Simulation summary

## clean Ru(0001), ordered monolayer of the thiol C11H24OS (R-SH → RS* + ½ H2, R = 11-hydroxyundecyl), areal density 4.54 nm⁻², 2-molecule supercell
rev-vdW-DF2 results
number of gauche bonds in the tails: 0 per cell
mean number of bonds to the surface: 3 per molecule
mean bond length from the molecule's S to the surface's Ru: 2.46 Å

## cubic zirconium nitride (Fm-3m, cubic), Cu diffusion by exchange with a vacancy, replacing nitrogen, with a nitrogen-site vacancy as its partner
RPBE on r2SCAN geometries results
remark: the same calculation in r2SCAN missed its lab check
activation energy of diffusion at a fixed vacancy concentration: 2.73 eV

## amorphous HfO2 with 6.7×10¹⁴ F atoms/cm², ligand transfer F* + BCl3 → Cl* + BFCl2, which hands Cl to a top Hf atom (originally bonded to 5 F and 1 O), 1.19 nm² supercell
RPBE//r2SCAN+rVV10 results
remark: r2SCAN+rVV10 missed its lab check on barriers; a higher saddle may lie on the way; a lower path may exist; much of the barrier may be the way back from a partly reacted state; one patch of a glass that a learned potential made; the barrier may be largely the molecule's release from another site; the surface is metastable, as it has a lower form
activation barrier (from the adsorbed state): 0.57 eV
transition-state energy (relative to the separated reactants): 0.53 eV
reverse barrier (from the adsorbed products): 0.60 eV

## diamond cubic Si (Fd-3m), interstitial H next to interstitial O, charge 0, spin 1/2, about Cs symmetry, nucleus: Si with 4 Si at 2.34 to 2.36 Å, 5.67 Å from the atom with the most spin
r2SCAN on HSE06 geometries results
remark: this charge is never the stable one; probably depends on the cell's size
net spin on the atom (in its Voronoi cell): 0.007 electrons

## oxygen vacancy near the a-SiO2/a-InGaZnO4 interface, mixed In/Zn coordination (2 In, 2 Zn), 5.3 Å inside a-InGaZnO4 from interface 2
HSE06 hybrid DFT results
remark: one site in one model; one charge is only metastable; the glass itself may hold the carrier; not converged with the cell's size; a lower structure may be missing; this method missed its lab check; includes rebonding
mass-weighted displacement ΔQ between the charge states (+2/0): 22.2 amu^½ Å

## scission of surface-bound CH2OH into surface-bound CH2 and OH on Ni(111)
r2SCAN+rVV10//rev-vdW-DF2 results
remark: not checked against measurements
reaction energy (each species adsorbed separately): -0.96 eV

## the gas-phase dissociation AlMe2(SiH3)⁻ → AlMe2 + SiH3⁻
ωB97M-V//ωB97X-D3(BJ) results
remark: not checked against measurements
dissociation energy at 0 K: 1.99 eV

## the gas-phase dissociation GaMe2(OPh)⁺ → GaMe2⁺ + OPh
ωB97M-V//ωB97X-D3(BJ) results
remark: not checked against measurements
dissociation energy at 0 K: 1.86 eV

## *CH2CH → *C2H2 + *H on the Al/Rh-terminated RhAl(110) facet
RPBE//rev-vdW-DF2 results
remark: not checked against measurements
reaction energy (each species adsorbed separately): -0.27 eV

## Si0.5Ge0.5(100)-(2×1), with one H on each dimer atom, surface Si atom (bonded to Si and 2 Ge, and to O of the adsorbate; level with the adsorbate-free surface's top heavy atom) beside reacted EtCOOH (turned into C3H7O2 (with H from the slab, on Si)), coverage 0.82 per nm²
r2SCAN on r2SCAN+rVV10 geometries results
remark: one random arrangement of the alloy; other products may be lower
Bader charge of Si (ground state): 1.06 e
Bader charge of Si (with the core hole, counting its charge): 0.19 e

## dissociative electron ionisation of an isolated Ru(CO)4(NH3) molecule into Ru(CO)4⁺, neutral NH3 and 2 outgoing electrons
r2SCAN-D4//ωB97X-D3(BJ) results
remark: not checked against measurements
thermochemical threshold energy at 0 K: 8.68 eV

## ZnO:Sb (P63mc, [Sb] = 2.6×10²¹ cm⁻³, 6.25% of Zn sites), periodic array of neutral dopants, at the undoped r2SCAN lattice, site symmetry 1, no spin-orbit coupling
LAK on r2SCAN geometries results
remark: the same calculation in HSE06 missed its lab check; another form is close in energy, and other methods may prefer it
computed change in the band gap on doping (between the host-like band edges): 0.679 eV

## the reaction SiH3Cl* → SiH3* + Cl* on Si-terminated C54-TiSi2(111)
r2SCAN+rVV10//rev-vdW-DF2 results
remark: the same calculation in rev-vdW-DF2 missed its lab check
energy of the transition state relative to the gas-phase reactant: -0.06 eV

## the gas-phase dissociative electron attachment e⁻ + MoO2(OiPr) → MoO2⁻ + OiPr
r2SCAN-D4//ωB97X-D3(BJ) results
remark: not checked against measurements
thermochemical threshold energy at 0 K: 2.52 eV

## amorphous Al2O3 layer between Ru(0001) electrodes, interface number 1
DFT (PBEsol) results
remark: one small model of the interface; the same calculation in HSE06 failed its lab check
electron barrier from the Fermi level to the oxide's CBM: 1.63 eV

## pristine TiN (100) facet, N atom (in N2; bonded to N) of reacted N2O (split into N2 (on Ti) and O (on Ti)), adsorbed at a surface density of 0.86 × 10¹⁴ per cm²
PBEsol ΔSCF on r2SCAN+rVV10 geometries results
remark: not checked against measurements; other products may be lower
core-level N 1s binding-energy shift (relative to N bonded to N in gaseous N2O, after adding the adsorbate-free surface's work function): -5.84 eV